Calculated properties

Task: estimate the DFT (r2SCAN) result for rubidium hexafluoroiridate(V) (RbIrF6) (space group R-3m, No. 166).
Answer: TN 7.2 K, mean-field estimate of the ordering temperature 10 K, paramagnetic Curie temperature θp -10 K, total magnon bandwidth W_mag 2.6 meV, spin-wave velocity along the fastest direction 1.2 km s⁻¹ and velocity of the slowest spin waves 1.0 km s⁻¹

Task: estimate the DFT (r2SCAN) result for BaScMg4 (space group F-43m, No. 216).
Answer: enthalpy of formation 0.0 eV per atom

Task: estimate the r2SCAN+SOC result for V5Ru6Pd (space group Immm, No. 71).
Answer: mL(Pd) with spins along the a direction 0.008 Bohr magnetons and Pd orbital magnetic moment (spin quantization axis along c) 0.006 Bohr magnetons

Task: estimate the DFT (r2SCAN) result for Mn4Zn2CN (space group P-3m1, No. 164).
Answer: ⟨V_Bader⟩(Mn) 10.5 Å3, ⟨V_Bader⟩(Zn) 15.6 Å3, ⟨V_Bader⟩(C) 9.6 Å3 and ⟨V_Bader⟩(N) 9.7 Å3

Q: What does DFT (r2SCAN) give for TiNbPd6 (space group P4/mmm)?
A: The Ti 3d electron count per atom (filled states) is 2.7, the occupied Ti 3d band centre relative to EF is -2.81 eV, the Nb 4d electron count per atom (filled states) is 4.0, the occupied Nb 4d band centre relative to EF is -3.49 eV, the Pd 4d electron count per atom (filled states) is 9.2 and the occupied Pd 4d band centre relative to EF is -3.89 eV.

Task: estimate the DFT (r2SCAN) result for W3RuIr2 (space group P4/mmm).
Answer: bulk modulus 349 GPa

Task: estimate the DFT (r2SCAN) result for ScHf5 (space group P-62m, No. 189).
Answer: Sc 3d electron count per atom (filled states) 1.8, occupied Sc 3d band centre relative to EF -1.38 eV, Hf 5d electron count per atom (filled states) 3.1 and occupied Hf 5d band centre relative to EF -1.54 eV

Q: What does r2SCAN+U give for GaMoF6 (space group R-3, No. 148)?
A: The opposite-spin valence band edge below the VBM is 2.98 eV and the E_CBM(opposite spin) − E_CBM is 0.30 eV.